Relaxed structures from a DFT study of N on O's site in a stack of amorphous HfO2 between Pt(111) electrodes

They can include metastable forms and reference structures, such as a clean host or a free molecule. Learned potentials proposed many of the starting structures, and made any amorphous part.

A periodic cell (Hf46O92Pt75, net moment 35.4 μB), relaxed in HSE06:
213
Lattice="10.0476 0 0 0.3865 10.0402 0 -0.5314 -0.224 28.2501" pbc="T T T"
Pt 7.489 2.021 0.009
Pt 2.731 3.171 0.044
Pt 9.032 7.32 0.039
Pt 7.045 9.33 0.03
Pt 9.777 9.953 0.006
Pt 5.394 3.837 0.109
Pt 6.255 6.468 0.078
Pt 4.593 1.223 0.17
Pt 3.541 5.877 0.158
Pt 9.735 4.179 2.217
Pt 6.24 0.842 2.318
Pt 8.946 1.485 2.271
Pt 7.022 3.534 2.269
Pt 7.792 6.181 2.274
Pt 0.439 6.828 2.333
Pt 5.835 8.154 2.272
Pt 8.538 8.867 2.272
Pt 3.469 0.091 2.364
Pt 1.561 2.135 2.354
Pt 4.265 2.821 2.41
Pt 2.35 4.82 2.364
Pt 5.045 5.498 2.406
Pt 3.114 7.502 2.382
Pt 1.191 9.488 2.371
Pt 7.792 0.358 4.534
Pt 5.85 2.374 4.534
Pt 8.563 3.063 4.51
Pt 6.635 5.075 4.538
Pt 7.393 7.734 4.538
Pt 5.445 9.704 4.509
Pt 0.415 1.062 4.593
Pt 3.109 1.701 4.578
Pt 1.171 3.769 4.58
Pt 3.863 4.415 4.635
Pt 9.315 5.724 4.581
Pt 4.661 7.069 4.627
Pt 10.069 8.386 4.635
Pt 1.916 6.413 4.682
Pt 2.683 9.04 4.651
Pt 4.705 1.236 6.711
Pt 7.418 1.93 6.747
Pt 5.489 3.918 6.737
Pt 1.951 0.604 6.84
Pt 2.713 3.281 6.807
Pt 8.161 4.625 6.824
Pt 6.217 6.611 6.828
Pt 4.296 8.643 6.829
Pt 7.024 9.298 6.766
Pt 0.021 2.631 6.867
Pt 3.515 5.978 6.896
Pt 8.912 7.299 6.856
Pt 9.686 9.976 6.864
Pt 0.783 5.286 6.978
Pt 1.53 7.985 7.049
Pt 4.328 2.76 8.956
Pt 3.584 0.198 9.055
Pt 6.244 0.791 9.058
Pt 1.626 2.216 9.106
Pt 7.033 3.421 9.084
Pt 2.336 4.885 9.137
Pt 5.158 5.405 9.08
Pt 7.762 6.235 9.138
Pt 5.884 8.205 9.115
Pt 8.905 1.492 9.186
Pt 3.148 7.607 9.174
Pt 9.64 4.17 9.28
Pt 0.356 6.914 9.334
Pt 8.52 8.887 9.307
Pt 1.206 9.645 9.267
O 5.256 4.749 11.102
O 2.711 4.909 11.104
O 3.242 7.754 11.213
O 0.888 0.079 11.276
O 9.282 4.274 11.303
O 10.026 6.806 11.436
Hf 3.85 3.12 11.522
Hf 4.925 6.75 11.608
Hf 9 0.822 11.834
Hf 7.181 4.101 11.833
O 3.729 1.024 11.982
Hf 1.405 8.181 12.004
Hf 7.949 7.992 12.129
O 5.875 8.42 12.104
O 7.183 0.012 12.199
Hf 0.971 4.92 12.206
O 7.024 6.125 12.288
O 8.015 2.413 12.559
O 5.474 2.919 12.722
O 2.219 3.156 12.717
O 9.666 8.975 12.944
Hf 5.293 0.233 13.136
O 1.855 6.517 13.249
O 0.151 1.643 13.277
Hf 2.124 1.179 13.411
O 4.668 6.468 13.577
O 2.237 9.083 13.632
O 7.251 4.251 14.016
O 0.087 4.47 13.99
O 7.776 7.733 14.147
O 4.006 1.567 14.401
Hf 8.856 2.799 14.431
O 4.659 9.124 14.521
Hf 6.525 6.118 14.637
Hf 3.235 7.527 14.601
O 6.431 0.922 14.736
Hf 5.59 2.887 14.849
Hf 9.378 8.841 15.146
O 8.943 0.932 15.385
O 1.868 1.21 15.414
O 0.328 7.162 15.453
O 5.075 4.623 15.591
Hf 0.807 5.333 15.748
O 2.723 5.811 15.813
O 7.355 2.91 16.134
Hf 3.715 0.244 16.181
O 9.848 3.386 16.194
O 5.427 7.03 16.154
O 7.749 6.002 16.3
O 3.118 8.387 16.45
O 7.986 8.902 16.569
O 4.952 1.919 16.68
Hf 7.035 0.854 16.822
O 0.526 9.355 16.784
Hf 0.446 1.392 16.91
Hf 4.24 5.673 17.239
Hf 8.277 4.415 17.414
O 5.749 9.553 17.462
Hf 6.781 7.639 17.649
O 0.258 5.257 17.726
O 2.154 0.474 17.758
O 8.739 1.268 17.933
Hf 1.775 8.427 18.011
O 6.054 4.429 18.101
O 3.288 4.053 18.155
Hf 4.849 2.793 18.521
O 0.978 2.695 18.605
O 2.557 6.493 18.584
O 5.108 6.865 18.75
O 6.564 1.597 18.857
O 7.826 6.187 18.904
O 4.1 1.124 19.342
O 8.352 3.747 19.26
Hf 1.497 4.613 19.347
O 0.347 7.997 19.541
O 7.401 8.582 19.462
Hf 2.134 1.323 19.684
O 2.799 8.915 19.701
Hf 8.612 1.825 19.919
O 0.256 0.532 19.965
Hf 5.769 0.073 20.078
Hf 6.639 4.756 20.138
Hf 3.747 7.137 20.316
O 4.988 3.593 20.39
Hf 8.752 7.3 20.436
O 2.341 3.045 20.77
O 0.143 5.406 20.869
O 2.666 5.474 20.993
O 7.445 0.723 21.127
O 5.087 8.583 21.221
Hf 1.259 9.057 21.225
O 5.143 5.896 21.341
O 7.357 3.277 21.388
O -0.296 2.546 21.519
O 7.694 5.843 21.55
O 2.325 0.545 21.662
O 5.057 1.084 21.721
Hf 3.82 3.981 22.049
O 0.033 7.711 22.108
O 2.629 7.751 22.07
O 7.776 8.332 22.23
Hf 8.966 4.261 22.352
Hf 6.217 7.163 22.492
Hf 1.353 6.13 22.665
O 0.101 0.094 22.798
Hf 6.654 1.847 22.777
Hf 1.154 1.916 22.779
Hf 3.899 -0.12 22.91
O 0.958 4.075 23.06
O 5.506 3.58 23.283
O 3 2.591 23.353
O 3.03 5.252 23.692
O 9.414 5.775 23.674
O 5.176 8.315 23.83
Hf 9.178 8.868 23.759
O 8.096 3.168 23.911
O 7.816 0.627 23.988
O 5.166 0.928 24.116
O 6.302 6.056 24.139
O 2.489 0.019 24.37
O 0.856 7.599 24.635
O 0.692 2.314 24.79
Hf 2.274 3.812 24.923
Hf 6.122 4.309 25.137
O 8.054 7.76 25.159
Hf 8.864 1.756 25.367
O -0.359 -0.109 25.51
Hf 9.368 6.18 25.598
Hf 5.856 7.655 25.601
O 4.23 3.319 25.707
Hf 1.91 8.987 25.674
Hf 5.05 1.365 26
O 6.797 2.293 25.993
O 0.968 4.995 25.993
O 7.951 4.776 26.093
O 3.776 8.179 26.22
O 6.23 9.525 26.329
O 5.402 5.845 26.389
Pt -0.42 2.309 28.124
Pt 7.829 4.459 28.14
Pt 0.459 4.996 28.135
Pt 1.453 0.325 28.22
Pt 1.076 7.71 28.238
Pt 3.743 8.323 28.242

A periodic cell (Hf46NO91Pt75, net moment 35 μB), relaxed in HSE06:
213
Lattice="10.0476 0 0 0.3865 10.0402 0 -0.5314 -0.224 28.2501" pbc="T T T"
Pt 2.757 3.219 0.037
Pt 9.037 7.355 0.035
Pt 4.279 8.565 0.009
Pt 5.396 3.886 0.112
Pt 6.268 6.507 0.083
Pt 4.632 1.272 0.167
Pt 3.558 5.908 0.164
Pt 8.931 1.516 2.148
Pt 9.735 4.203 2.222
Pt 8.558 8.934 2.171
Pt 3.488 0.111 2.346
Pt 6.257 0.873 2.291
Pt 1.565 2.16 2.339
Pt 7.042 3.55 2.251
Pt 7.805 6.212 2.271
Pt 0.446 6.854 2.309
Pt 5.857 8.181 2.255
Pt 1.183 9.527 2.31
Pt 4.281 2.849 2.401
Pt 2.357 4.841 2.36
Pt 5.063 5.517 2.409
Pt 3.116 7.518 2.388
Pt 7.805 0.365 4.478
Pt 0.415 1.057 4.542
Pt 5.863 2.383 4.519
Pt 8.567 3.066 4.498
Pt 6.641 5.088 4.538
Pt 7.402 7.748 4.521
Pt 5.46 9.714 4.489
Pt 3.118 1.708 4.551
Pt 1.175 3.778 4.572
Pt 3.87 4.424 4.627
Pt 9.318 5.739 4.561
Pt 4.671 7.08 4.61
Pt 10.071 8.402 4.583
Pt 2.698 9.051 4.629
Pt 1.921 6.426 4.665
Pt 4.709 1.234 6.691
Pt 7.418 1.927 6.725
Pt 5.489 3.917 6.733
Pt 7.025 9.299 6.744
Pt 1.952 0.6 6.808
Pt 0.016 2.616 6.836
Pt 2.715 3.269 6.784
Pt 8.159 4.621 6.814
Pt 6.21 6.603 6.821
Pt 8.912 7.301 6.824
Pt 4.297 8.641 6.806
Pt 9.685 9.97 6.824
Pt 3.514 5.972 6.88
Pt 0.78 5.281 6.952
Pt 1.531 7.98 7.009
Pt 4.322 2.743 8.94
Pt 3.571 0.178 9.031
Pt 6.24 0.774 9.039
Pt 1.606 2.187 9.072
Pt 7.017 3.397 9.073
Pt 2.35 4.849 9.103
Pt 5.157 5.398 9.098
Pt 7.745 6.212 9.115
Pt 3.151 7.57 9.137
Pt 5.876 8.192 9.085
Pt 8.897 1.463 9.167
Pt 9.625 4.135 9.243
Pt 1.199 9.61 9.214
Pt 0.336 6.866 9.295
Pt 8.512 8.863 9.263
O 5.267 4.702 11.141
O 2.734 4.802 11.057
O 0.88 0.031 11.21
O 9.271 4.214 11.249
O 3.284 7.694 11.156
O 9.957 6.773 11.385
Hf 3.886 3.027 11.516
Hf 9.021 0.755 11.848
Hf 7.189 4.02 11.849
Hf 4.896 6.659 11.758
Hf 1.4 8.113 11.884
O 3.755 0.934 11.977
Hf 0.985 4.812 12.141
Hf 7.974 7.913 12.144
O 5.896 8.333 12.106
O 7.197 -0.064 12.201
O 7.033 6.042 12.379
O 8.073 2.351 12.565
O 5.514 2.798 12.705
O 2.23 3.066 12.675
O 9.69 8.912 12.91
O 1.882 6.425 13.069
Hf 5.313 0.148 13.161
O 0.194 1.544 13.302
Hf 2.171 1.087 13.401
O 2.241 9.022 13.498
O 4.643 6.455 13.703
O 0.072 4.413 13.909
O 7.234 4.115 13.997
O 7.834 7.681 14.176
O 4.042 1.526 14.402
Hf 8.905 2.749 14.464
O 4.605 9.051 14.535
Hf 3.032 7.452 14.574
Hf 6.7 5.993 14.704
O 6.425 0.777 14.785
Hf 5.634 2.818 14.87
Hf 9.424 8.798 15.144
O 0.665 7.282 15.208
O 8.982 0.834 15.391
O 1.957 0.969 15.407
O 5.125 4.565 15.615
Hf 0.64 5.35 15.688
O 2.651 5.69 15.747
O 8.374 5.612 15.944
O 7.45 2.792 16.101
Hf 3.79 0.156 16.185
O -0.022 3.251 16.157
O 5.821 6.837 16.34
O 3.289 8.127 16.521
O 8.062 8.813 16.647
O 5.02 1.821 16.694
O 0.575 9.253 16.798
Hf 7.141 0.818 16.851
Hf 0.564 1.318 16.881
Hf 4.162 5.767 17.164
Hf 8.365 4.359 17.556
O 5.793 9.486 17.623
O 0.423 5.329 17.682
O 2.241 0.28 17.759
Hf 6.829 7.716 17.842
O 8.877 1.236 17.963
Hf 1.827 8.37 18.042
O 3.421 4.162 18.1
N 6.422 4.251 18.218
O 1.419 2.551 18.386
Hf 4.956 2.887 18.458
O 2.634 6.549 18.621
O 6.682 1.532 18.857
O 8.007 6.207 18.874
O 5.213 6.701 18.949
O 9.319 3.674 19.244
O 4.19 1.181 19.334
Hf 1.333 4.446 19.303
O 0.385 8.092 19.622
Hf 2.261 1.219 19.68
O 7.408 8.556 19.657
O 2.802 8.946 19.784
Hf 8.621 1.87 19.928
Hf 5.785 0.116 20.107
Hf 6.375 5.018 20.116
O 0.298 0.698 20.218
O 4.836 3.7 20.354
Hf 3.68 7.11 20.372
Hf 8.819 7.308 20.527
O 2.12 2.945 20.843
O 2.544 5.423 20.961
O 0.042 5.513 20.964
O 7.341 3.442 21.125
O 7.441 0.759 21.163
O 5.072 8.662 21.293
Hf 1.295 9.091 21.331
O 4.991 5.95 21.504
O 7.579 5.967 21.561
O 5.062 1.21 21.698
O 2.396 0.517 21.773
O 9.424 2.48 21.82
Hf 3.746 3.994 22.049
O 2.594 7.699 22.103
O 0.015 7.795 22.202
Hf 8.865 4.367 22.342
O 7.763 8.421 22.42
Hf 6.174 7.267 22.548
Hf 1.306 6.122 22.646
Hf 1.091 1.962 22.693
Hf 6.731 1.966 22.692
Hf 4.002 0.029 22.956
O 0.869 4.101 23.034
O 0.339 0.03 23.097
O 5.449 3.647 23.203
O 2.942 2.599 23.356
O 2.945 5.259 23.692
O 9.387 5.845 23.708
O 7.966 0.785 23.948
O 7.863 3.359 23.946
O 5.123 8.391 23.894
Hf 9.151 8.927 23.872
O 5.399 1.024 24.045
O 6.244 6.102 24.168
O 2.969 0.3 24.842
O 0.601 2.354 24.762
O 0.779 7.752 24.818
Hf 2.195 3.821 24.913
Hf 6.096 4.285 25.085
O 8.003 7.803 25.238
Hf 8.772 1.893 25.42
O 4.154 3.326 25.65
Hf 9.346 6.234 25.634
Hf 5.803 7.644 25.641
O 9.544 -0.001 25.81
Hf 4.712 1.297 25.848
Hf 1.959 9.138 25.756
O 0.933 5.029 26.012
O 6.662 2.25 26.07
O 7.954 4.753 26.103
O 3.66 8.082 26.244
O 6.081 9.561 26.304
O 5.404 5.811 26.414
Pt 9.29 9.79 28.002
Pt 6.946 1.868 28.126
Pt -0.39 2.386 28.142
Pt 7.834 4.496 28.137
Pt 0.476 5.053 28.136
Pt 1.492 0.38 28.214
Pt 1.092 7.762 28.247
Pt 6.519 9.171 28.223

A periodic cell (Hf46NO91Pt75, net moment 35.3 μB), relaxed in HSE06:
213
Lattice="10.0476 0 0 0.3865 10.0402 0 -0.5314 -0.224 28.2501" pbc="T T T"
Pt 9.022 7.333 0.046
Pt 1.603 7.943 0.01
Pt 4.27 8.552 0.001
Pt 7.031 9.34 0.033
Pt 2.726 3.173 0.055
Pt 5.37 3.845 0.079
Pt 6.254 6.471 0.076
Pt 4.584 1.223 0.172
Pt 3.542 5.894 0.155
Pt 7.018 3.546 2.248
Pt 9.733 4.188 2.225
Pt 6.239 0.854 2.31
Pt 8.938 1.498 2.256
Pt 7.789 6.191 2.276
Pt 0.436 6.834 2.333
Pt 5.835 8.162 2.272
Pt 8.54 8.883 2.263
Pt 3.468 0.096 2.37
Pt 1.556 2.141 2.36
Pt 4.265 2.83 2.4
Pt 2.348 4.828 2.364
Pt 5.043 5.503 2.394
Pt 3.113 7.507 2.388
Pt 1.184 9.498 2.37
Pt 7.788 0.364 4.524
Pt 5.846 2.384 4.523
Pt 8.556 3.067 4.505
Pt 6.631 5.084 4.529
Pt 7.394 7.742 4.533
Pt 5.445 9.712 4.508
Pt 0.412 1.064 4.587
Pt 3.11 1.71 4.575
Pt 1.169 3.774 4.581
Pt 3.863 4.421 4.63
Pt 9.313 5.73 4.58
Pt 4.661 7.073 4.621
Pt 10.067 8.391 4.631
Pt 2.685 9.045 4.649
Pt 1.914 6.414 4.678
Pt 4.704 1.242 6.706
Pt 7.416 1.936 6.735
Pt 5.488 3.924 6.729
Pt 1.949 0.609 6.833
Pt 2.709 3.288 6.803
Pt 8.16 4.628 6.819
Pt 6.213 6.614 6.823
Pt 8.909 7.299 6.847
Pt 4.293 8.647 6.823
Pt 7.02 9.302 6.758
Pt 0.018 2.634 6.859
Pt 3.512 5.981 6.893
Pt 9.683 9.98 6.852
Pt 0.78 5.288 6.984
Pt 1.527 7.985 7.03
Pt 4.323 2.765 8.947
Pt 6.241 0.799 9.048
Pt 3.577 0.205 9.05
Pt 1.617 2.217 9.095
Pt 7.032 3.422 9.068
Pt 2.339 4.886 9.14
Pt 5.156 5.407 9.076
Pt 7.753 6.237 9.127
Pt 5.879 8.214 9.099
Pt 8.9 1.494 9.173
Pt 3.141 7.607 9.155
Pt 1.197 9.644 9.242
Pt 9.637 4.173 9.286
Pt 0.345 6.906 9.328
Pt 8.514 8.889 9.267
O 5.268 4.744 11.07
O 2.73 4.907 11.103
O 0.872 0.063 11.239
O 3.24 7.763 11.178
O 9.285 4.267 11.3
O 10.004 6.812 11.416
Hf 3.857 3.103 11.525
Hf 4.894 6.724 11.644
Hf 8.996 0.81 11.843
Hf 7.182 4.092 11.854
O 3.739 1.016 11.969
Hf 1.399 8.172 11.992
Hf 7.948 7.974 12.142
O 5.867 8.398 12.061
O 7.175 -0.009 12.171
Hf 0.983 4.896 12.218
O 7.006 6.114 12.293
O 8.013 2.395 12.56
O 5.477 2.946 12.717
O 2.222 3.145 12.704
O 9.668 8.972 12.932
Hf 5.286 0.19 13.148
O 1.864 6.507 13.198
O 0.164 1.637 13.261
Hf 2.132 1.162 13.422
O 4.643 6.481 13.589
O 2.223 9.075 13.614
O 7.287 4.243 14.002
O 0.107 4.472 13.996
O 7.774 7.745 14.138
O 4.015 1.548 14.382
Hf 8.88 2.799 14.441
O 4.633 9.092 14.513
Hf 3.177 7.496 14.622
O 6.419 0.871 14.729
Hf 6.535 6.098 14.653
Hf 5.594 2.87 14.845
Hf 9.396 8.838 15.158
O 8.959 0.913 15.37
O 1.876 1.197 15.41
O 0.433 7.192 15.406
O 5.094 4.635 15.51
Hf 0.792 5.33 15.798
O 2.723 5.763 15.82
O 7.356 2.869 16.088
Hf 3.733 0.222 16.187
O 9.857 3.365 16.199
O 7.843 5.99 16.242
O 5.479 7.008 16.18
O 3.127 8.374 16.457
O 8.009 8.889 16.581
O 4.949 1.914 16.668
Hf 7.034 0.837 16.823
O 0.531 9.35 16.803
Hf 0.457 1.394 16.916
Hf 4.31 5.645 17.276
Hf 8.149 4.395 17.43
O 5.761 9.55 17.429
Hf 6.802 7.63 17.666
O 2.167 0.465 17.757
O 0.29 5.27 17.755
O 8.746 1.274 17.927
Hf 1.79 8.42 18.02
N 6.049 4.454 18.07
O 3.255 4.043 18.18
Hf 4.862 2.829 18.503
O 0.994 2.675 18.615
O 2.581 6.5 18.601
O 5.112 6.935 18.769
O 6.577 1.579 18.856
O 7.866 6.224 18.893
O 8.406 3.773 19.296
Hf 1.49 4.604 19.32
O 4.116 1.104 19.353
O 7.405 8.6 19.479
O 0.359 8.008 19.558
Hf 2.164 1.304 19.689
O 2.796 8.928 19.716
Hf 8.611 1.839 19.91
O 0.262 0.556 20.007
Hf 5.769 0.088 20.09
Hf 6.602 4.761 20.113
Hf 3.743 7.138 20.319
O 4.968 3.565 20.414
Hf 8.752 7.312 20.433
O 2.299 3.003 20.84
O 0.14 5.419 20.901
O 2.659 5.457 20.99
O 7.446 0.741 21.138
O 5.086 8.586 21.245
Hf 1.259 9.064 21.239
O 5.129 5.891 21.342
O 7.332 3.299 21.4
O 7.688 5.871 21.541
O 9.701 2.549 21.567
O 2.339 0.529 21.687
O 5.054 1.086 21.742
Hf 3.812 3.973 22.043
O 0.026 7.725 22.127
O 2.623 7.741 22.074
Hf 8.941 4.284 22.341
O 7.766 8.356 22.272
Hf 6.216 7.164 22.485
Hf 1.349 6.123 22.628
O 0.125 0.092 22.841
Hf 1.16 1.935 22.751
Hf 6.657 1.862 22.763
Hf 3.909 -0.127 22.919
O 0.946 4.085 23.077
O 5.483 3.579 23.293
O 2.998 2.596 23.388
O 3.016 5.265 23.698
O 9.403 5.785 23.683
O 5.169 8.299 23.845
Hf 9.174 8.884 23.764
O 7.844 0.666 23.985
O 8.018 3.229 23.955
O 5.193 0.922 24.126
O 6.32 6.054 24.138
O 2.527 0.026 24.415
O 0.829 7.623 24.677
O 0.677 2.33 24.783
Hf 2.27 3.829 24.908
Hf 6.162 4.298 25.107
O 8.047 7.773 25.189
Hf 8.866 1.78 25.368
O -0.375 -0.088 25.571
Hf 9.377 6.197 25.586
Hf 5.872 7.649 25.598
O 4.253 3.331 25.742
Hf 1.909 9.005 25.684
Hf 5.031 1.364 25.993
O 0.963 5 26.027
O 6.805 2.262 26.057
O 7.973 4.777 26.12
O 3.76 8.166 26.242
O 6.212 9.525 26.341
O 5.433 5.843 26.391
Pt -0.416 2.324 28.143
Pt 7.833 4.475 28.146
Pt 0.464 5.007 28.136
Pt 1.449 0.331 28.235
Pt 6.955 1.819 28.239
Pt 9.242 9.738 28.232

A periodic cell (Hf46O92Pt75, net moment 34.8 μB), relaxed in HSE06:
213
Lattice="10.0476 0 0 0.3865 10.0402 0 -0.5314 -0.224 28.2501" pbc="T T T"
Pt 2.732 3.182 0.012
Pt 9.021 7.323 0.041
Pt 4.267 8.533 0.007
Pt 5.376 3.848 0.104
Pt 6.255 6.47 0.087
Pt 4.601 1.238 0.16
Pt 3.539 5.877 0.158
Pt 8.913 1.505 2.195
Pt 7.018 3.539 2.249
Pt 9.723 4.189 2.212
Pt 8.525 8.893 2.225
Pt 3.466 0.094 2.348
Pt 6.233 0.854 2.299
Pt 1.546 2.144 2.339
Pt 7.787 6.188 2.282
Pt 0.43 6.837 2.328
Pt 5.83 8.158 2.265
Pt 1.172 9.502 2.346
Pt 4.259 2.831 2.396
Pt 2.341 4.82 2.357
Pt 5.042 5.497 2.408
Pt 3.101 7.497 2.384
Pt 7.78 0.36 4.509
Pt 5.843 2.378 4.522
Pt 8.551 3.058 4.49
Pt 6.624 5.078 4.542
Pt 7.383 7.741 4.53
Pt 5.436 9.705 4.496
Pt 0.395 1.057 4.562
Pt 3.099 1.701 4.552
Pt 1.157 3.77 4.57
Pt 3.851 4.416 4.626
Pt 9.3 5.726 4.577
Pt 4.651 7.071 4.618
Pt 10.052 8.389 4.61
Pt 2.671 9.043 4.63
Pt 1.901 6.416 4.676
Pt 4.691 1.232 6.696
Pt 7.398 1.924 6.737
Pt 5.471 3.915 6.738
Pt 1.938 0.596 6.814
Pt 0 2.614 6.841
Pt 2.702 3.266 6.788
Pt 8.14 4.617 6.819
Pt 6.196 6.604 6.829
Pt 8.893 7.296 6.845
Pt 4.281 8.639 6.811
Pt 7.006 9.294 6.76
Pt 9.668 9.967 6.842
Pt 3.5 5.97 6.884
Pt 0.765 5.277 6.958
Pt 1.515 7.98 7.031
Pt 4.309 2.744 8.948
Pt 3.563 0.175 9.034
Pt 6.225 0.772 9.054
Pt 1.599 2.192 9.076
Pt 7.001 3.401 9.085
Pt 2.332 4.854 9.105
Pt 5.143 5.403 9.103
Pt 7.733 6.218 9.138
Pt 5.868 8.189 9.109
Pt 8.884 1.469 9.177
Pt 9.611 4.141 9.241
Pt 3.142 7.573 9.155
Pt 1.191 9.616 9.235
Pt 0.326 6.874 9.309
Pt 8.503 8.868 9.308
O 2.714 4.818 11.064
O 0.881 0.067 11.237
O 5.249 4.713 11.167
O 3.275 7.703 11.187
O 9.25 4.218 11.255
O 9.947 6.771 11.403
Hf 3.87 3.051 11.513
Hf 4.901 6.68 11.745
Hf 9.001 0.775 11.835
Hf 7.173 4.038 11.839
Hf 1.381 8.135 11.865
O 3.743 0.948 11.989
Hf 0.96 4.833 12.122
Hf 7.963 7.935 12.125
O 5.886 8.352 12.148
O 7.183 -0.04 12.225
O 7.03 6.061 12.389
O 8.045 2.367 12.572
O 5.489 2.806 12.723
O 2.21 3.078 12.676
O 9.677 8.929 12.907
O 1.851 6.443 13.08
Hf 5.3 0.175 13.158
O 0.167 1.564 13.306
Hf 2.148 1.105 13.381
O 2.226 9.036 13.495
O 4.641 6.451 13.71
O 0.043 4.419 13.904
O 7.203 4.133 14.009
O 7.842 7.688 14.185
O 4.02 1.543 14.422
Hf 8.877 2.758 14.449
Hf 3.02 7.468 14.534
O 4.59 9.067 14.547
Hf 6.699 6.022 14.698
O 6.415 0.818 14.795
Hf 5.613 2.84 14.877
Hf 9.412 8.822 15.13
O 0.653 7.314 15.227
O 8.965 0.857 15.398
O 1.936 0.978 15.396
Hf 0.62 5.379 15.646
O 5.141 4.561 15.729
O 2.62 5.673 15.688
O 8.359 5.626 15.971
O 7.431 2.825 16.129
Hf 3.776 0.178 16.177
O -0.063 3.282 16.17
O 5.806 6.859 16.335
O 3.277 8.066 16.527
O 8.053 8.83 16.644
O 5.014 1.819 16.705
Hf 7.142 0.833 16.847
O 0.561 9.286 16.808
Hf 0.57 1.333 16.878
Hf 4.083 5.854 17.108
Hf 8.477 4.315 17.528
O 2.251 0.281 17.74
O 0.408 5.321 17.658
O 5.783 9.478 17.665
Hf 6.834 7.717 17.838
O 8.872 1.31 17.944
Hf 1.807 8.376 18.041
O 3.507 4.208 18.084
O 1.466 2.588 18.35
O 6.563 4.138 18.307
Hf 4.968 2.884 18.457
O 2.588 6.535 18.632
O 6.684 1.549 18.849
O 7.958 6.159 18.896
O 5.219 6.619 18.916
O 4.201 1.233 19.308
O 9.367 3.683 19.254
Hf 1.351 4.485 19.331
O 0.375 8.096 19.606
O 7.419 8.547 19.646
Hf 2.262 1.245 19.658
O 2.825 8.94 19.754
Hf 8.639 1.874 19.934
Hf 5.791 0.113 20.094
O 0.314 0.689 20.135
Hf 6.426 5.045 20.151
O 4.88 3.725 20.331
Hf 3.7 7.107 20.365
Hf 8.832 7.317 20.559
O 2.143 2.971 20.81
O 2.582 5.434 20.973
O 0.074 5.53 20.959
O 7.452 0.759 21.145
O 7.38 3.442 21.102
O 5.089 8.656 21.266
Hf 1.317 9.098 21.3
O 5.041 5.964 21.491
O 7.601 5.951 21.581
O 2.413 0.535 21.734
O 5.074 1.208 21.682
O 9.476 2.483 21.788
Hf 3.775 4.002 22.052
O 2.621 7.715 22.087
O 0.051 7.8 22.187
Hf 8.906 4.358 22.353
O 7.803 8.403 22.36
Hf 6.197 7.29 22.556
Hf 1.127 1.971 22.693
Hf 6.74 1.958 22.694
Hf 1.332 6.145 22.699
Hf 3.999 0.046 22.967
O 0.325 0.063 22.997
O 0.91 4.113 23.019
O 5.485 3.656 23.18
O 2.982 2.598 23.335
O 2.991 5.254 23.693
O 9.412 5.84 23.704
O 7.958 0.767 23.927
O 7.901 3.346 23.926
O 5.156 8.415 23.886
Hf 9.205 8.93 23.861
O 5.398 1.038 24.038
O 6.252 6.113 24.167
O 0.644 2.362 24.739
O 0.864 7.713 24.739
O 2.953 0.277 24.808
Hf 2.236 3.813 24.928
Hf 6.13 4.29 25.083
O 8.056 7.806 25.208
Hf 8.834 1.838 25.404
O -0.396 -0.02 25.647
O 4.197 3.318 25.636
Hf 9.364 6.231 25.646
Hf 5.795 7.639 25.651
Hf 1.981 9.11 25.75
Hf 4.802 1.306 25.883
O 0.96 5.023 25.984
O 6.706 2.234 26.055
O 7.964 4.771 26.09
O 3.713 8.063 26.231
O 6.125 9.544 26.309
O 5.421 5.794 26.41
Pt 6.935 1.843 28.149
Pt -0.415 2.336 28.118
Pt 7.834 4.469 28.128
Pt 0.463 5.011 28.133
Pt 1.457 0.34 28.222
Pt 1.069 7.727 28.235
Pt 6.502 9.133 28.246
Pt 9.242 9.742 28.181
